First-principles data

Si7Ge3Sn4 (space group No. 160), pressurized to 1.5 GPa | DFT (LDA) (remark: doubtful) | density of states within about 0.4 eV of the Fermi level 0.103 states/eV per atom
TiTa2AlC2 (space group No. 156), shear strain of +2.25% between the [11-20] and [0001] directions | DFT-PBEsol | density of states within about 0.4 eV of the Fermi level 0.332 states/eV per atom | energy relative to the unstrained cell 3.363 meV/atom | shear stress 3.708 GPa
HfMo2TiO8 (space group No. 10), +1.5% strain along [001], no Poisson relaxation | DFT-PBEsol | density of states within about 0.4 eV of the Fermi level 0.451 states/eV per atom | spin polarisation near the Fermi level 74.57 % | largest spin moment on one atom 0.964 μB | energy relative to the unstrained cell 2.276 meV/atom | uniaxial stress, positive in tension 4.072 GPa
HfV5CN5 (space group P3m1), -3.6% biaxial strain in the (0001) plane | LAK | density of states within about 0.4 eV of the Fermi level 0.510 states/eV per atom